Task: estimate the GGA-PBEsol result for La2ScInO6 (R-3) (remark: without LO-TO splitting).
Answer: highest Γ-point phonon frequency 663 1/cm

Q: What does GGA-PBEsol give for orthorhombic NbS (Cmcm, orthorhombic)?
A: The near-Fermi-level density of states (DOS, window half-width ≈ 0.4 eV) is 0.612 states/eV per atom.